* pristine W(110), MoCl5 adsorbed on a full inhibitor layer of benzaldehyde (bound by benzaldehyde → C7H5O* + ½ H2; 2.0 per nm²), less one molecule per cell,, A = 1.48 nm² per cell: r2SCAN+rVV10 (remark: not checked against measurements) molecular adsorption energy (negative if bound) -6.75 eV
* amorphous Si3N4 surface with 4.3 NH2 nm⁻² and 4.3 NH nm⁻², MoO2Cl2 adsorbed on a full inhibitor layer of benzenethiol (bound by PhSH + NH2* → C6H5S* + NH3; 3.4 per nm²), less one molecule per cell,, A = 1.16 nm² per cell: r2SCAN+rVV10 (remark: not checked against measurements; one patch of a glass that a learned potential made; the slab has a lower form) molecular adsorption energy (negative if bound) -1.03 eV
* amorphous SiO2 with 4.1 OH per nm², carrying the product of O-H* + Mo(C6H6)2 → O-Mo(C6H6)(C6H6·H)*, H2 adsorbed, A = 1.45 nm² per cell: HSE06-D3(BJ)//r2SCAN+rVV10 (remark: not checked against measurements; one patch of a glass that a learned potential made; the precursor's own reaction is doubtful; the slab has a lower form) molecular adsorption energy (negative if bound) -0.11 eV
* pristine Ru(0001), diethyl sulfide adsorbed, A = 1.01 nm² per cell: optB88-vdW//r2SCAN+rVV10 (remark: not checked against measurements) molecular adsorption energy (negative if bound) -2.05 eV
* amorphous Al2O3 with 7.2 OH per nm², butyl(dimethylamino)dimethylsilane adsorbed, 2.22 nm² cell: ωB97M-V//r2SCAN+rVV10 (remark: not checked against measurements; one patch of a glass that a learned potential made; the slab has a lower form) molecular adsorption energy (negative if bound) -1.57 eV
* pristine TiN(100), MoOF4 adsorbed, A = 1.16 nm² per cell: rev-vdW-DF2//r2SCAN+rVV10 (remark: not checked against measurements) molecular adsorption energy (negative if bound) -4.16 eV